| crystal | symmetry | system | method | lowest ω_opt(Γ) (< 0 if imaginary) [cm^-1] |
|---|---|---|---|---|
| Zr2SnS2Se4 | P3m1 | -1.2% uniaxial deformation along [11-20] | r²SCAN+D3(BJ) | 21.13 |
| In3NAs2 | P3m1 | (10-10) biaxial strain, ε = +2% | DFT (r2SCAN) | 38.88 |
| ordered Hg0.5Cd0.5Te | P3m1 | - | rVV10 | -40.13 |
| Ru2Si | Fm-3m | under an applied pressure of 12 GPa | hybrid DFT (HSE06) | 183.2 |